1. Sn2SeS (space group P21/m): r2SCAN+rVV10 volume 25.9 Å³/atom
2. ScMnP (space group Pnma, #62), double counting: fixed, kelvin: 600: r2SCAN+DMFT at 600 K with a fixed double counting, paramagnetic paramagnet's gap by DMFT 0.0 eV, largest instantaneous local moment along one axis by DMFT 2.64 μB